Calculations on an F atom (in C4F5; bonded to C; F-C 1.36 Å; one of 3 alike) of reacted hexafluorobutadiene (split into F (on Hf) and C4F5 (on O)) on hydroxylated m-HfO2(-111) with 2.3 terminal OH, 2.3 bridging OH and 2.3 H2O per nm² (surface coverage 0.76 nm⁻²) with HSE06 ΔSCF on r2SCAN+rVV10 geometries (remark: its lab check passed, but had no case like this; other products may be lower) yield a F 1s BE (vs. E_vac of the adsorbate-free surface, one-point calibration to experiment) of 691.76 eV.